First-principles data

- amorphous Si<sub>3</sub>N<sub>4</sub> with NH<sub>2</sub> and NH site densities of 4.3 and 4.3 nm⁻², respectively, vs. amorphous SiO<sub>2</sub> with an OH site density of 4.1 nm⁻², initial uptake of HfCl4 after the inhibitor acetic acid (100 Pa; a layer with a one-molecule gap in each cell wherever it stays), precursor partial pressure 10 Pa: transition-state theory on r2SCAN+rVV10 (no better than guessing on published processes) (remark: this method missed its lab check on sticking probabilities; first steps on ideal surfaces, not a film's selectivity; one patch of a glass that a learned potential made; the slab has a lower form; this approach missed its lab check on selectivity; uptake on Si3N4 may be too high; uptake on SiO2 may be too low) log10 of the ratio of the uptake rate on Si<sub>3</sub>N<sub>4</sub> to that on SiO<sub>2</sub> at 150 °C 0.0, log10 of the ratio of the uptake rate on Si<sub>3</sub>N<sub>4</sub> to that on SiO<sub>2</sub> at 250 °C 0.2